At the SCAN+rVV10 level, Nb₆Mo₄CoRu (I4/mmm) (remark: doubtful: it includes the strain energy of another functional's geometry) shows a formation energy referenced to the P4/mmm phases of Nb₃Mo₂Co and Nb₃Mo₂Ru of -29.74 meV/atom.